Simulation summary

Task: estimate the r²SCAN result for BaO6PbZr2 (Pmm2).
Answer: volume 14.8 A^3/atom

Q: What does EAM (force field) give for Mo5Ti3 (P4/mmm) (remark: without LO-TO splitting)?
A: The highest phonon wavenumber at q = 0 (without LO–TO splitting) is 268 1/cm.

Q: What does SevenNet-l3i5 (machine-learned potential) give for Co2Ge2U (I4/mmm) ((001) in-plane biaxial strain of +2.4%, no out-of-plane cell relaxation)?
A: The ΔE vs. the undeformed cell is 17.22 meV atom⁻¹ and the direction-averaged in-plane stress σip (positive for tension) is 6.991 GPa.

Task: estimate the r²SCAN result for cubic O3RuSr.
Answer: a 3.947 Å, volumetric mass density 6.394 g/cm³ and mean nearest-neighbour (NN) spacing 2.137 Å
Experiment gives O3RuSr (orthorhombic, Pnma) a density of 6.484 g/cm³.

Task: estimate the HSE06+D3(BJ) result for C3H12AlN (R3m) (remark: doubtful).
Answer: harmonic average of the effective mass of holes over crystal directions 3.535 m_e

Task: estimate the r2SCAN-L result for RuTi3Zn2 (I4/mmm) (I4/mmm site ordering, fraction of unlike pairs = 56%) (remark: doubtful: it includes the strain energy of another functional's geometry).
Answer: formation enthalpy -0.36 eV per atom

Q: What does HSE06 give for Mg3S4Se2Zn3 (P3m1)?
A: The a is 3.985 Å, the c lattice constant is 19.54 Å, the volumetric mass density is 3.432 g/cm³, the mean nearest-neighbour (NN) spacing is 2.405 Å, the minimum first-shell distance around S is 2.346 Å and the longest S bond length in the first coordination shell is 2.458 Å.

Task: estimate the HSE06 result for Cd2Hg3ZnSe6 (Cm) (at 4 GPa).
Answer: volume 26.5 A^3/atom

Q: What does HSE06 give for Ga3InNSb3 (P3m1)?
A: The calculated energy gap is 0.00 eV.

Task: estimate the r²SCAN result for BaLiBi (P63/mmc).
Answer: bulk elastic modulus 29 GPa

Q: What does MGGAC give for Pt4Sr5 (C2/m)?
A: The calculated energy gap is 0.00 eV.

Task: estimate the HSE06+D3(BJ) result for C4H4N8O2 (P2_1/c) (remark: without LO-TO splitting).
Answer: highest phonon wavenumber at q = 0 (without LO–TO splitting) 3439 1/cm